First-principles data

When H2S/WC(0001) (W-terminated, clean) (molecular adsorbate, areal density 1.14 nm⁻²) is calculated with rev-vdW-DF2 (remark: the same calculation in r2SCAN+rVV10 missed its lab check; at best metastable, as a reacted form is lower in r2SCAN+rVV10), the energy of adsorption, negative when adsorption is favorable is -1.18 eV.
When BH2F on B/Mo(110) at an B precoverage of 23.2 atoms/nm² (surface cell area 1.12 nm²) is calculated with rev-vdW-DF2 (remark: this method missed its lab check on clean surfaces; a bond is so stretched that an adsorbate may be little more than its pieces), the E_ad (negative = bound) is -1.34 eV and the change in E_ads with respect to the pristine surface (positive = less strongly bound) is 0.71 eV.
When SiH4 on rutile SnO2(110) with a fluorinated surface of 4.7 terminal and 4.7 bridging F per nm² (molecular adsorbate, areal density 0.78 nm⁻²) is calculated with RPA@PBEsol//r2SCAN+rVV10 (remark: not checked against measurements; depends on the slab's thickness; at best metastable, as a reacted form is lower in r2SCAN+rVV10), the energy of adsorption, negative when adsorption is favorable is -0.09 eV.
When hexafluoroacetylacetone (enol) adsorbed on a free monolayer of MoS2 (molecular adsorbate, areal density 0.72 nm⁻²) is calculated with rev-vdW-DF2//r2SCAN+rVV10 (remark: not checked against measurements), the energy of adsorption, negative when adsorption is favorable is -0.50 eV.
We ran vdW-DF2 on O adatom on clean TiN(100) (areal density of adsorbates: 0.86 nm⁻²) (remark: the same calculation in r2SCAN+rVV10 missed its lab check; a bond of the surface opens) and found that its energy of adsorption, negative when adsorption is favorable is -6.25 eV and its E(adsorbate/surface) − E(surface) − ½E(O2) is -3.56 eV.
When AlH(N(CH3)2)2 adsorbed on Al-terminated Al3Ta(110) is calculated with r2SCAN+rVV10//rev-vdW-DF2 (remark: the same calculation in rev-vdW-DF2 missed its lab check), the E_ad (negative = bound) is -3.31 eV and the formation energy (reference phases: Al(s), CH4(g), NH3(g), H2(g)) is 0.92 eV.
When HCHO adsorbed on the MeCp-precovered Ir(111) surface (1.9 MeCp/nm²) (surface cell area 1.61 nm²) is calculated with rev-vdW-DF2 (remark: this method missed its lab check on clean surfaces), the E_ad (negative = bound) is -0.99 eV.
When TiCl4 adsorbed on the clean Ni(100) surface (molecular adsorbate, areal density 1.04 nm⁻²) is calculated with vdW-DF2 (remark: the same calculation in r2SCAN+rVV10 missed its lab check), the energy of adsorption, negative when adsorption is favorable is -1.60 eV.
We ran RPA@PBEsol//r2SCAN+rVV10 on aniline adsorbed on bare monoclinic ZrO2(-111) (molecular adsorbate, areal density 0.75 nm⁻²) (remark: not checked against measurements) and found that its energy of adsorption, negative when adsorption is favorable is -1.56 eV.
When NiCp2 adsorbed on Ni-terminated δ-Ni2Si(100) (axes b < a < c) precovered with 6.4 CH3 per nm² (surface cell area 1.57 nm²) is calculated with rev-vdW-DF2 (remark: this method missed its lab check on clean surfaces), the E_ad (negative = bound) is -0.94 eV and the change in E_ads with respect to the pristine surface (positive = less strongly bound) is 0.80 eV.
When WCl5 on an initially clean, non-crystalline InGaZnO4 surface (molecular adsorbate, areal density 0.86 nm⁻²) is calculated with rev-vdW-DF2//r2SCAN+rVV10 (remark: not checked against measurements; partly dissociated, with a bond stretched by over 18%; one small patch, and a learned potential made the glass; a bond of the surface opens), the energy of adsorption, negative when adsorption is favorable is -3.40 eV.
We ran RPBE-D3//r2SCAN+rVV10 on InI3/hydroxylated α-Al2O3(0001), bridging OH density 15.3 nm⁻² (molecular adsorbate, areal density 0.73 nm⁻²) (remark: not checked against measurements; counts from the monomer, though the vapour can be largely dimers) and found that its energy of adsorption, negative when adsorption is favorable is -2.00 eV.
We ran r2SCAN+rVV10 on SbH3 adsorbed on the clean Cu(111) surface (molecular adsorbate, areal density 1.14 nm⁻²) (remark: this method missed its lab check; at best metastable, as a reacted form is lower in r2SCAN+rVV10) and found that its energy of adsorption, negative when adsorption is favorable is -0.87 eV.
When H2O adsorbed on bare tetragonal SrTiO3(001) with TiO2 termination (molecular adsorbate, areal density 0.83 nm⁻²) is calculated with r2SCAN+rVV10 (remark: the real surface's reconstruction is left out), the energy of adsorption, negative when adsorption is favorable is -1.01 eV.
We ran RPBE-D3//r2SCAN+rVV10 on H2 adsorbed on Si(100)-(2×1), with one F on each dimer atom (coverage 0.85 per nm², intact) (remark: not checked against measurements) and found that its energy of adsorption, negative when adsorption is favorable is -0.07 eV.
When Cr(CO)6 on beta-Si3N4 (0001) having 6.0 NH2/nm² plus 6.0 NH/nm² (molecular adsorbate, areal density 0.67 nm⁻²) is calculated with HSE06-D3//r2SCAN+rVV10 (remark: not checked against measurements), the energy of adsorption, negative when adsorption is favorable is -0.48 eV.
When acetic acid adsorbed on amorphous HfO2 with 6.7 F per nm² (molecular adsorbate, areal density 0.84 nm⁻²) is calculated with HSE06-D3//r2SCAN+rVV10 (remark: not checked against measurements; one small patch, and a learned potential made the glass; the surface is metastable, as it has a lower form; at best metastable, as a reacted form is lower in r2SCAN+rVV10; a bond of the surface opens), the energy of adsorption, negative when adsorption is favorable is -1.62 eV.
When 3-hexyne adsorbed on amorphous SiO2 with 4.1 F per nm² (molecular adsorbate, areal density 0.69 nm⁻²) is calculated with r2SCAN+rVV10 (remark: not checked against measurements; one small patch, and a learned potential made the glass; the surface is metastable, as it has a lower form), the energy of adsorption, negative when adsorption is favorable is -0.59 eV.
We ran ωB97M-V//r2SCAN+rVV10 on SiH2Cl2 on the bare MgO(100) surface (molecular adsorbate, areal density 0.71 nm⁻²) (remark: not checked against measurements; a bond of the surface opens) and found that its energy of adsorption, negative when adsorption is favorable is -1.45 eV.
We ran ωB97M-V//r2SCAN+rVV10 on hexafluorobutadiene adsorbed on fluorinated wurtzite ZnO(10-10), with 11.9 F per nm² (coverage 0.75 per nm², intact) (remark: not checked against measurements; the surface is metastable, as it has a lower form; a bond of the surface opens) and found that its energy of adsorption, negative when adsorption is favorable is -0.95 eV.
We ran rev-vdW-DF2 on CO2 adsorbed on Al/Co-terminated CoAl(110) (remark: this method missed its lab check) and found that its E_ad (negative = bound) is -0.89 eV and its E_form (ref. H2O(g), CH4(g), H2(g)) is 1.09 eV.
We ran HSE06-D3//r2SCAN+rVV10 on GaMe3 adsorbed on bare rutile TiO2(110) (molecular adsorbate, areal density 0.87 nm⁻²) (remark: not checked against measurements; depends on the slab's thickness; at best metastable, as a reacted form is lower in r2SCAN+rVV10) and found that its energy of adsorption, negative when adsorption is favorable is -1.00 eV.
We ran optB88-vdW//rev-vdW-DF2 on MoF5 on Si-terminated tetragonal MoSi2(112) with 7.3 preadsorbed H atoms per nm² (surface cell area 1.24 nm²) (remark: the same calculation in rev-vdW-DF2 missed its lab check on clean surfaces; the surface itself rearranges; the layer rearranges into a higher form than its reference, and a lower one may exist) and found that its E_ad (negative = bound) is -2.36 eV and its change in E_ads with respect to the pristine surface (positive = less strongly bound) is 0.51 eV.
We ran r2SCAN+rVV10 on HCl adsorbed on the chlorine-terminated Si0.5Ge0.5(100) surface with a (2×1) dimer reconstruction and a single Cl on each dimer atom (molecular adsorbate, areal density 0.82 nm⁻²) (remark: not checked against measurements; one random arrangement of the alloy) and found that its energy of adsorption, negative when adsorption is favorable is -0.17 eV.